Ba3CaLa2N4 (space group Pm), at 4.5 GPa by BEEF-vdW -> mean density of states in a window of roughly ±0.2 eV centred on E_F 0.331 states/eV per atom
SnPt6Nb (space group #123) by r2SCAN meta-GGA -> mean density of states in a window of roughly ±0.2 eV centred on E_F 0.597 states/eV per atom, G_H 71.52 GPa, Hill Young's modulus E_H 194.7 GPa, C11 336.0 GPa, C12 190.3 GPa, C13 184.4 GPa
Mo2NbTe6 (space group #12) by r2SCAN+rVV10 -> mean density of states in a window of roughly ±0.2 eV centred on E_F 0.302 states/eV per atom
GaPdCr6 (space group #200) by DFT (PBEsol) -> mean density of states in a window of roughly ±0.2 eV centred on E_F 0.834 states/eV per atom
InAl3P4 (space group Fmmm), on the lattice of InAl3As4 by r2SCAN-L -> mean density of states in a window of roughly ±0.2 eV centred on E_F 0.497 states/eV per atom
Zn3N2 (space group #139) by OFR2 -> mean density of states in a window of roughly ±0.2 eV centred on E_F 0.089 states/eV per atom
W2Pt3 (space group P3m1), at 12 GPa by LAK -> mean density of states in a window of roughly ±0.2 eV centred on E_F 0.725 states/eV per atom
In3AuPt2Y3 (space group #189) by v2-sregTM -> mean density of states in a window of roughly ±0.2 eV centred on E_F 0.517 states/eV per atom
A15 Cr3Si by SCAN -> mean density of states in a window of roughly ±0.2 eV centred on E_F 0.637 states/eV per atom
AlInZrLu (space group #99) by DFT (PBEsol) -> mean density of states in a window of roughly ±0.2 eV centred on E_F 0.935 states/eV per atom, mean Fermi speed 3.134 10⁵ m/s
PtTaS4 (space group #10), at 1 GPa by vdW-DF-cx -> mean density of states in a window of roughly ±0.2 eV centred on E_F 0.539 states/eV per atom
In2Se (space group #42), at 1.5 GPa by r2SCAN meta-GGA -> mean density of states in a window of roughly ±0.2 eV centred on E_F 0.321 states/eV per atom, mean Fermi speed 7.114 10⁵ m/s
RuSc6Se2 (space group #189) by DFT (PBEsol) -> mean density of states in a window of roughly ±0.2 eV centred on E_F 0.982 states/eV per atom
Au2Ag5 (space group #12), (100) plane strained biaxially by +1% by r2SCAN meta-GGA -> mean density of states in a window of roughly ±0.2 eV centred on E_F 0.261 states/eV per atom, energy relative to the unstrained structure 1.138 meV/atom, direction-averaged in-plane stress σ_ip (positive for tension) 1.105 GPa
FeSn4 (space group P4/mcc), +1% biaxial strain in the (001) plane by r2SCAN meta-GGA (remark: doubtful) -> mean density of states in a window of roughly ±0.2 eV centred on E_F 0.437 states/eV per atom, energy relative to the unstrained structure 2.793 meV/atom, direction-averaged in-plane stress σ_ip (positive for tension) 1.928 GPa
Zr2Ag2Mg3Sn (space group Fmmm), on the lattice of Zr2Ag2In3Sn by rMS-RPBEl -> mean density of states in a window of roughly ±0.2 eV centred on E_F 0.640 states/eV per atom